Calculated properties

crystal & space group & functional & result \\
\hline
Zn2Mn2Nb2O9 & No. 165 & HSE06 hybrid DFT & calculated minimum direct band gap 3.45 eV \\
Ca3SbP & No. 12 & HSE06 hybrid DFT & calculated minimum direct band gap 2.00 eV; calculated band gap including spin-orbit coupling 1.22 eV; calculated direct band gap with SOC 1.97 eV \\
In2GaCrBr6 & No. 148 & HSE06 hybrid DFT & calculated minimum direct band gap 1.56 eV \\
CuRhGeS4 & No. 74 & HSE06 hybrid DFT & calculated minimum direct band gap 1.29 eV; calculated band gap including spin-orbit coupling 1.22 eV \\
C4H12Cl3CuN2 & No. 15 & HSE06 hybrid DFT & calculated minimum direct band gap 4.71 eV; calculated band gap including spin-orbit coupling 4.67 eV \\
inverse spinel CuGa2O4 & No. 91 & HSE06 hybrid DFT & calculated minimum direct band gap 3.51 eV \\
BaSr2TcO6 & No. 7 & HSE06 hybrid DFT & calculated minimum direct band gap 1.23 eV \\
GaRhO3 & No. 148 & r2SCAN meta-GGA & calculated minimum direct band gap 1.84 eV \\
Ra4CaMn2MoO12 & No. 160 & HSE06 hybrid DFT & calculated minimum direct band gap 3.36 eV; calculated band gap including spin-orbit coupling 3.31 eV \\
Y2GeCl8 & No. 12 & HSE06 hybrid DFT & calculated minimum direct band gap 4.07 eV; calculated band gap including spin-orbit coupling 3.79 eV \\
AlTe & No. 42 & r2SCAN+rVV10 & calculated minimum direct band gap 2.26 eV; calculated band gap including spin-orbit coupling 1.08 eV \\
NiGaS2 & No. 24 & HSE06 hybrid DFT & calculated minimum direct band gap 1.51 eV \\